Crystal	Space group	System	Functional	Remark	Result
polar orthorhombic (Pca21) HfO₂ with La on 3.12% of the cation sites and H on 1.56% of the anion sites	-	unstressed, a single quasi-random Hf₃₁LaO₆₃H supercell, uniform P reversal in which polar and spacer layers trade places	r²SCAN+rVV10	another path to the same state is lower	V/N_cation at the transition state 35.44 Å3; calculated band gap (at the transition state) 5.13 eV
amorphous mixed oxide of indium, gallium and zinc in the atomic proportions 4:2:3	-	H atom (neighbours In at 1.76 Å (which has 4 O); nearest O at 2.73 and 2.87 Å) at an O vacancy holding one H (charge -1; as H on metal; the missing O was bonded to 1 In, 1 Ga and 2 Zn; nearest metals Ga at 1.7 Å, Zn at 1.9 Å, Zn at 1.9 Å, In at 2.6 Å and Ga at 3.2 Å)	HSE06 on r²SCAN geometries	such values missed their lab check, which had only other elements; a learned potential made the glass; metals trap two of the electrons, and in HSE06 such forms are almost never as stable as charge +1	²H NMR quadrupolar coupling parameter C_Q 0.059 MHz; quadrupole asymmetry parameter η 0.12
WSe₂ (tungsten(IV) selenide)	-	PKA on the W sublattice, 2H phase, Se coordination 6, 150 atoms, 0 K, r2SCAN+rVV10 a and c, recoil ~3° from the direction opposite one bond, 42° from the nearest bond, polar angle 47° from c, impact parameter 1.4 Å relative to the Se atom 3.9 Å ahead, one trajectory, recoil energy 24.8 eV	HSE06 on r²SCAN geometries	not checked against measurements	trajectory's peak potential energy above that of the defect-free crystal 20.96 eV
non-crystalline In-Ga oxide of metal composition In:Ga = 3:1	-	O atom (bonded to 4 In; 3.39 Å from the defect) at an O vacancy (charge 0; the missing O was bonded to 4 In; nearest metals In at 1.5 Å, In at 2.2 Å, In at 2.2 Å, In at 2.5 Å and In at 3.7 Å)	r²SCAN	such values missed their lab check; a learned potential made the glass	oxygen-17 quadrupolar coupling C_Q -1.84 MHz; quadrupole asymmetry parameter η 0.30
chlorine-passivated α-Al₂O₃(0001), 5.1 terminal Cl + 5.1 bridging OH per nm²	-	O atom (in C9H21O3Ti; bonded to C and Ti, and to Al of the surface; one of 2 alike) of the adsorbed product of the step O-H* + Ti(OiPr)4 → O-Ti(OiPr)3* + iPrOH, θ = 0.73 nm⁻²	HSE06 ΔSCF on r²SCAN+rVV10 geometries	its lab check passed, but had no case like this; the product may have lower forms	BE(O 1s) relative to E_vac of the surface prior to adsorption (single-line experimental calibration) 538.79 eV; ΔEB(O 1s) relative to the substrate line 0.71 eV
reaction Si₂H₆* → 2 SiH₃* on Si-terminated TaSi₂(101̄2) precovered with 6.5 I per nm²	-	slab cell with a surface area of 1.53 nm²	rev-vdW-DF2	this method missed its lab check on clean surfaces' barriers; the surface itself rearranges; an adsorbed state may be short-lived; the layer rearranges into a higher form than its reference, and a lower one may exist; the search may have missed a lower arrangement of the layer; no saddle, and the path may rise further	ΔE_max of the proposed path vs. adsorbed reactant 1.63 eV
cubic ZnCu	No. 221	-	r²SCAN	-	Cu Bader charge (8 Zn, 6 Cu coordination) -0.19 e; Zn Bader charge (8 Cu, 6 Zn coordination) 0.19 e
an O vacancy near the interface of orthorhombic HfO2(100) on amorphous SiO2	-	1.8 Å into the orthorhombic HfO2 from interface 1, at a site bonded to 3 Hf	HSE	one site in one model; the defect moves or rebonds away from this site; this method missed its lab check	ε(+2/0) − E_VBM (orthorhombic HfO₂) 4.97 eV; (+2/0) defect level below EC of o-HfO₂ 1.06 eV; (+2/0) charge transition level above the a-SiO₂ VBM 5.54 eV; (+2/0) charge transition level below the CBM of amorphous SiO₂ 1.93 eV